Ni8PdPtFe2 in P4/mmm, #123, neutral Ni monovacancy (site 3 of 3), 48-atom host supercell; r2SCAN meta-GGA; average DOS within approximately ±0.4 eV of the Fermi level: 0.769 states/eV per atom; spin polarization near EF: -56.45 %; total spin magnetic moment of the cell: 49.5 Bohr magnetons; max. atomic spin moment ms: 3.261 Bohr magnetons
Al4AuPd3Ca2 in P-4m2, #115; r2SCAN+SOC; average DOS within approximately ±0.4 eV of the Fermi level: 0.466 states/eV per atom
RuCo2Ni3Al6 in I4mm; r2SCAN meta-GGA; average DOS within approximately ±0.4 eV of the Fermi level: 0.276 states/eV per atom; spin polarization near EF: 10.39 %; max. atomic spin moment ms: 1.115 Bohr magnetons
CoTiZrGe in Pmc21, #26; HSE06 hybrid DFT; average DOS within approximately ±0.4 eV of the Fermi level: 0.514 states/eV per atom
In3Pt2Y2 in C2/m, #12, neutral Pt monovacancy, 28-atom host supercell; r2SCAN meta-GGA; average DOS within approximately ±0.4 eV of the Fermi level: 0.585 states/eV per atom
Ta3Zr2Si4 in P21/c, #14; HSE06 hybrid DFT; average DOS within approximately ±0.4 eV of the Fermi level: 0.279 states/eV per atom
TiAgCu4 in F-43m; GGA-PBEsol; average DOS within approximately ±0.4 eV of the Fermi level: 0.601 states/eV per atom
Sn5Cu4Au2Pd in P3m1, #156; GGA-PBEsol; average DOS within approximately ±0.4 eV of the Fermi level: 0.409 states/eV per atom